wurtzite gallium nitride (P6<sub>3</sub>mc, hexagonal), rhodium-on-gallium substitution, charge state +2 | DFT-HSE06 (remark: from a small supercell, whose images affect the defect strongly) | distance between Rh and its 3 nearest N neighbours: 1.91 Å | harmonic rhodium–nitrogen stretch constant for the 3 closest nitrogen atoms: 11.2 eV/Å² | 4th shortest Rh–N interatomic distance: 1.94 Å | Rh–N stretching force constant for the 4th nearest N atom: 10.4 eV/Å²